Computed values

r2SCAN meta-GGA predicts that TlHHfF6 (P1) (remark: doubtful: it includes the strain energy of another functional's geometry) has a heat of formation of -3.0 eV atom⁻¹.
SevenNet-0 (machine-learned potential) predicts that ScInN (R-3m, no. 166) has a heat of formation of -1.0 eV atom⁻¹.